Calculated properties

DFT-r2SCAN predicts that W replacing Cd (W(Cd)) in zincblende CdTe (#216) (in its lowest form at each charge) (remark: not checked against measurements) has a (+2/+1) charge transition level above the VBM of 0.67 eV, a pressure coefficient of ε(+2/+1) − E_V of -58 meV/GPa and a pressure coefficient of the (+2/+1) transition level relative to the conduction band, as depth below the CBM of 138 meV/GPa.
HISS gives the Ge–vacancy complex (Ge(Al)–V(N)) in wurtzite AlN (net spin 1 μB at charge -1 and 0 μB at charge -2, in a metastable form at charge -1) (remark: one charge is never the lowest (negative U)) a generalized coordinate change ΔQ, charge states -1/-2 of 3.21 amu^½ Å and a largest atom displacement on changing charge state, -1/-2 of 0.30 Å.
HSE06 on r2SCAN geometries predicts that an O atom (bonded to 4 Zn at 1.90 to 2.14 Å) in amorphous In-Ga-Zn oxide (In:Ga:Zn = 2:1:3) (defect-free, quenched sample 5) (remark: such values missed their lab check; a learned potential made the glass) has a ¹⁷O quadrupolar coupling constant C_Q of -2.82 MHz.
LAK on r2SCAN geometries predicts that an O atom (bonded to 2 In and 2 Zn; 3.66 Å from the defect) at an O vacancy (charge 0; the missing O was bonded to 2 In and 1 Zn; nearest metals In at 1.6 Å, Zn at 1.6 Å, In at 2.1 Å, Zn at 2.9 Å and Zn at 3.2 Å) in amorphous In-Zn-O with In:Zn = 1:2 (remark: such values missed their lab check; a learned potential made the glass) has a ¹⁷O quadrupolar coupling constant C_Q of 3.62 MHz.
harmonic transition-state theory on RPBE//rev-vdW-DF2 gives the reaction AlH3(N(CH3)3)* → AlH2(N(CH3)3)* + H* on Al-terminated RuAl(100) precovered with 2.5 Me-amd per nm² (1.61 nm² cell, Me-amd: N,N'-dimethylacetamidinate) (remark: any barrier to entering the layer is left out; may be too fast, as any rise to the separated fragments isn't counted) a log10 of the probability of reaction per impinging gas molecule at 300 °C, provided the layer does not block it of -13.8.
DFT-r2SCAN predicts that Sb at the Cu(111)/TiN(111) coincidence interface with Ti-terminated TiN (most stable interstitial site, one solute atom per 0.66 nm², matched at 4:3 surface cells, rotated by 30°, TiN strained by -2.4% and -2.4%) (remark: not checked against measurements; an idealized interface, with no sites tried inside the TiN) has a ΔE_seg (bulk Cu substitutional reference, negative = exothermic segregation) of 0.69 eV.
DFT-r2SCAN gives Sc on Ga's site next to interstitial N in wurtzite GaN (P63mc) (net spin 1 μB at charge +2 and 2 μB at charge +1) (remark: one charge would lose its carrier to a band; this method missed its lab check) a (+2/+1) charge transition level above the VBM of -0.03 eV and a (+2/+1) charge transition level below the CBM of 2.40 eV.
HSE06 on r2SCAN geometries predicts that an In atom (bonded to 5 O and 1 H; to 6 O without the defect; 2.08 Å from the defect) at an O vacancy with one H 3.4 Å away (charge -1; as H on metal; the missing O was bonded to 2 In, 1 Ga and 1 Zn; the metals nearest to the vacant site are In at 1.5 Å, In at 1.8 Å, In at 2.6 Å, In at 2.8 Å and Ga at 3.4 Å) in In-Ga-Zn oxide (amorphous, 2:3:1 metal atomic ratio) (remark: such values missed their lab check, which had only other elements; a learned potential made the glass; metals trap two of the electrons, and in HSE06 such forms are almost never as stable as charge +1) has a ¹¹⁵In quadrupolar coupling constant C_Q of 224 MHz.
RPBE gives niobium grain-boundary diffusion along the CSL Σ5 (310)[001] symmetric tilt boundary in face-centred cubic rhodium (remark: the same calculation in r2SCAN missed its lab check) a [1-30] diffusion activation energy, migration plus any defect formation of 1.61 eV.
optB88-vdW//rev-vdW-DF2 predicts that the Ir(hfac)(CO)2* → Ir(hfac)(CO)* + CO* step on an iridium(111) surface precovered with 7.4 silicon atoms per nm² (1.61 nm² cell, hfac: hexafluoroacetylacetonate) (remark: the same calculation in rev-vdW-DF2 missed its lab check on clean surfaces' barriers; the barrier may be too high, as the path starts above the reactants' lowest state) has an apparent activation energy relative to the gas-phase reactant of -1.65 eV.
r2SCAN+rVV10 gives Nb adatom on a free-standing 1T-HfSe2 monolayer with a nearest-neighbour Se divacancy across the layer, one vacancy in the top and one in the bottom face (where it lands, in a periodic sheet of 46 atoms) (remark: the spin state depends on the k-mesh) an E_HOMO vs. vacuum level on the side with the atom of -4.72 eV and a LUMO energy relative to the vacuum level on the atom's side of -4.57 eV.
DFT-r2SCAN gives vanadium diffusion via vacancies in WSi2 (#139) (on W's site, paired with a vacancy of W) a vanadium Bader net charge in the minimum-energy state of 0.85 e, a magnetic moment of V in the lowest-energy state of 0 μB, a relaxation volume Ω_rel of the lowest-energy state of -5.2 Å^3, a closest V-Si contact in the lowest-energy structure of 2.55 Å and a closest V-W contact in the lowest-energy structure of 3.21 Å.
detailed balance with unit sticking on r2SCAN+rVV10//rev-vdW-DF2 predicts that a SiCl3CH3 surface species on NiSi(010) with Ni and Si in the outermost layer (axis lengths b < a < c) (remark: the same calculation in rev-vdW-DF2 missed its lab check on binding energies) has a log10(k_des/s⁻¹) at 200 °C of 11.4, a log10(k_des/s⁻¹) at 300 °C of 12.1 and a log10(k_des/s⁻¹) at 400 °C of 12.6.
DFT-HSE06 gives the Al–Ga complex (Al(Ge)–Ga(Ge)) in argutite (GeO2) (charge -1, spin 1/2, about Cs symmetry, nucleus: O with 1 Ge at 1.95 Å, 1 Al at 1.98 Å and 1 Ga at 2.05 Å, with the most spin) a ¹⁷O A_iso of -54.1 MHz, an anisotropic ¹⁷O hyperfine coupling constant b (A∥ = a + 2b) of -125 MHz, a ¹⁷O quadrupole coupling constant of -12.1 MHz, a η_EFG of 0.30, an atomic spin population (Voronoi partitioning) of 0.826 electrons and an integrated s spin density inside the atomic PAW sphere of 0.013 electrons.
CCSD(T)//ωB97X-D3(BJ) gives the gas-phase dissociative ionization e⁻ + Ga(SiMe3)Cl2 → GaCl2⁺ + SiMe3 + 2 e⁻ (remark: not checked against measurements) a 0 K thermochemical limit for the reaction of 11.31 eV.
DFT-HSE06 gives interstitial Ar in HfZrO4 (Cmmm) (with the pure elements as reservoirs) (remark: a lower state may be missing; the guest may have taken a host atom's site; not checked against measurements) an E_form at the VBM (q = +2) of 2.88 eV.